DFT results

We ran r2SCAN on Re substituting for Fe in rhombohedral FeBiO3 (site fraction 1/8) and found that its lattice constant a is 5.609 Å, its lattice constant c is 13.84 Å, its mean distance from the doped site to its 6 nearest neighbours is 2.006 Å and its change in volume per atom is 0.916 %.
We ran r2SCAN on BaNiCu2 intermetallic (space group R-3m, rhombohedral) and found that its lattice constant a is 4.179 Å and its lattice constant c is 16.32 Å.
We ran r2SCAN on Br substituting for S in AgBaSF (space group P4/nmm, tetragonal) (site fraction 1/8) and found that its lattice constant a is 4.316 Å, its lattice constant c is 9.408 Å, its mean distance from the doped site to its 4 nearest neighbours is 3.223 Å and its change in volume per atom is 3.828 %.
We ran r2SCAN on Lu substituting for Ba in barium lanthanum tantalum oxide Ba2LaTaO6 (space group R-3, rhombohedral) (site fraction 1/8) and found that its lattice constant a is 6.127 Å, its lattice constant c is 14.69 Å, its mean distance from the doped site to its 3 nearest neighbours is 2.308 Å and its change in volume per atom is -1.744 %.
We ran PBEsol on Fe5Pt2PdNi2 intermetallic (space group P4/mmm, tetragonal) and found that its lattice constant a is 2.625 Å, its lattice constant c is 17.98 Å, its density is 11.97 g/cm³, its mean distance to the nearest neighbour is 2.540 Å and its shortest distance between two atoms is 2.480 Å.
We ran PBEsol on PbCuK2N6O12 (space group Fmmm, orthorhombic) and found that its lattice constant a is 10.62 Å, its lattice constant b is 10.62 Å and its lattice constant c is 10.62 Å. As measured, it has a = 10.75, c = 10.5 Å (β, 275 K, pseudotetragonal Fmmm cell, incommensurate structure, on the paper's own axes).
When GeSi2C3 (space group Cm) is calculated with HSE06, the lattice constant a is 10.44 Å, the lattice constant b is 3.128 Å and the lattice constant c is 4.569 Å.
When Pb substituting for Ba in barium calcium copper oxide BaCaCuO3 (space group P-1, triclinic) (site fraction 1/6) is calculated with r2SCAN, the lattice constant a is 3.906 Å, the lattice constant b is 6.735 Å, the lattice constant c is 7.172 Å, the mean distance from the doped site to its 7 nearest neighbours is 2.735 Å and the change in volume per atom is -0.408 %.
When the barium copper silicide BaCuSi (space group P2_13, cubic) is calculated with r2SCAN, the lattice constant a is 6.617 Å, the density is 5.250 g/cm³, the mean distance to the nearest neighbour is 2.627 Å and the shortest distance between two atoms is 2.372 Å.
When the strontium nickel selenide SrNiSe2 (space group Cmcm, orthorhombic) is calculated with r2SCAN, the lattice constant a is 6.921 Å, the lattice constant b is 10.54 Å, the lattice constant c is 5.377 Å, the density is 5.153 g/cm³, the mean distance to the nearest neighbour is 2.541 Å and the mean distance from Ni to its 4 nearest neighbours is 2.351 Å.
When Cl substituting for Te (site 2 of 2) in Cd4STe3 (space group Pmm2) (1 in 12) is calculated with r2SCAN, the lattice constant a is 4.542 Å, the lattice constant b is 8.984 Å, the lattice constant c is 6.374 Å, the mean distance from the doped site to its 4 nearest neighbours is 2.869 Å and the change in volume per atom is 0.038 %.
When Se substituting for Te (site 5 of 5) in Bi2Sb2STe5 (space group Cm, monoclinic) (site fraction 1/15) is calculated with r2SCAN+D3(BJ), the lattice constant a is 7.390 Å, the lattice constant b is 4.264 Å, the lattice constant c is 20.38 Å, the mean distance from the doped site to its 3 nearest neighbours is 2.804 Å and the change in volume per atom is -0.904 %.
When Pd4Sr2Ge3Si (space group P-4m2, tetragonal) is calculated with r2SCAN, the lattice constant a is 4.380 Å and the lattice constant c is 10.16 Å.
When As substituting for Si (next to 1 C) in Si3C (space group P-3m1) (16.7% As) is calculated with r2SCAN, the lattice constant a is 3.228 Å, the lattice constant c is 14.44 Å, the mean distance from the doped site to its nearest neighbour is 2.271 Å and the change in volume per atom is 10.68 %.
When Cu2STe (space group P4mm) is calculated with r2SCAN+D3(BJ), the lattice constant a is 3.704 Å, the lattice constant c is 5.563 Å, the density is 6.239 g/cm³, the mean distance to the nearest neighbour is 2.360 Å and the mean spacing of the layers is 5.563 Å.
We ran r2SCAN on Pt substituting for Ir in Hf2TaIr intermetallic (space group P4/mmm, tetragonal) (site fraction 1/8) and found that its lattice constant a is 3.276 Å, its lattice constant c is 6.929 Å, its mean distance from the doped site to its 8 nearest neighbours is 2.842 Å and its change in volume per atom is 0.229 %.
When CaGeSeO6 (space group P312) is calculated with HSE06, the lattice constant a is 4.858 Å, the lattice constant c is 5.094 Å, the density is 4.588 g/cm³, the mean distance to the nearest neighbour is 1.865 Å and the shortest distance between two atoms is 1.789 Å.
When B substituting for Ga (site 2 of 7) in ordered Ga0.875Al0.125P (space group Cm, monoclinic) (14.3% B doping) is calculated with HSE06, the lattice constant a is 12.68 Å, the lattice constant b is 3.752 Å, the lattice constant c is 13.14 Å, the mean distance from the doped site to its 4 nearest neighbours is 2.133 Å and the change in volume per atom is -6.508 %.
When Cu substituting for Fe in silver iron gallium telluride AgFe2GaTe4 (space group I-42m, tetragonal) (site fraction 1/8) is calculated with r2SCAN, the lattice constant a is 6.153 Å, the lattice constant c is 12.27 Å, the mean distance from the doped site to its 4 nearest neighbours is 2.580 Å and the change in volume per atom is -0.787 %.
When W substituting for Ta in rhombohedral double perovskite TaBiBa2O6 (site fraction 1/4) is calculated with r2SCAN, the lattice constant a is 6.104 Å, the lattice constant c is 14.65 Å, the mean distance from the doped site to its 6 nearest neighbours is 1.987 Å and the change in volume per atom is -0.342 %.
When the scandium indium fluoride Sc2InF7 (space group Cmmm, orthorhombic) is calculated with r2SCAN, the lattice constant a is 6.534 Å, the lattice constant b is 10.77 Å and the lattice constant c is 4.063 Å.
We ran r2SCAN on P substituting for Se (site 2 of 2) in Cu2LuLaO2Se2 (space group P4mm, tetragonal) (site fraction 1/8) and found that its lattice constant a is 3.927 Å, its lattice constant c is 8.771 Å, its mean distance from the doped site to its 4 nearest neighbours is 2.305 Å and its change in volume per atom is -0.326 %.
We ran r2SCAN on TiCo6Al5 intermetallic (space group Cmmm, orthorhombic) and found that its lattice constant a is 4.017 Å, its lattice constant b is 12.06 Å, its lattice constant c is 5.706 Å, its density is 6.445 g/cm³, its mean distance to the nearest neighbour is 2.456 Å and its shortest distance between two atoms is 2.454 Å.
When Al2SSe2 (space group Imm2) is calculated with HSE06, the lattice constant a is 3.832 Å, the lattice constant b is 11.41 Å and the lattice constant c is 5.613 Å.